Simulation summary

Li8ZrO6 in R-3, at 9 GPa; SCAN (remark: doubtful); conduction-band effective mass 1.88 m₀
TaNbO5 in Cm; GLLB-SC; conduction-band effective mass 0.97 m₀
SnSi9 in I-4m2, tetragonal; GFN1-xTB (tight binding); conduction-band effective mass 0.45 m₀
AgBi2S3Br in P21/m, monoclinic, uniaxial strain ε = -2.4% along [100]; MS2; conduction-band effective mass 0.34 m₀
YScLa2O6 in P21/c, monoclinic; revTPSS; conduction-band effective mass 1.49 m₀
AlSc3O6 in R3; revPBE; conduction-band effective mass 2.45 m₀
indium monoselenide (InSe), nanosheet, +1.2% in-plane uniaxial strain perpendicular to the shortest lattice vector; GGA-PBEsol; conduction-band effective mass 0.17 m₀
molybdenum sulfide selenide (MoSeS) in P-6m2, hexagonal, -0.75% (0001) biaxial strain; PBE+D3(BJ); conduction-band effective mass 0.62 m₀
B5As2Sb3 in R3m, rhombohedral; TPSS; conduction-band effective mass 0.31 m₀
In2YAl3N6 in Cm, monoclinic, -0.5% (001) biaxial strain; GGA-PBEsol; conduction-band effective mass 0.21 m₀
γ-HMnO2 in P21/c, monoclinic, +1.5% [100]/[010] shear strain; GGA-PBEsol; conduction-band effective mass 1.51 m₀
HfSnGe2O8 in I-4, +0.8% uniaxial strain along [001]; GGA-PBEsol; conduction-band effective mass 0.28 m₀
Mg2ZnO3 in C2/m, monoclinic; GGA-PBE; conduction-band effective mass 0.29 m₀
caesium oxide (Cs2O) in R-3m, rhombohedral, +3% [0001]/[1-100] shear strain; revPBE+D3(BJ) (remark: doubtful: it relaxed to a cell whose proportions differ from the given one's by over 8%); conduction-band effective mass 0.37 m₀
YLuO3 in R32, rhombohedral, +2% (11-20) biaxial strain; GGA-PBE; conduction-band effective mass 0.41 m₀
Ge4S2SeTe in Pm, monoclinic, +1% (001) biaxial strain; LDA; conduction-band effective mass 0.22 m₀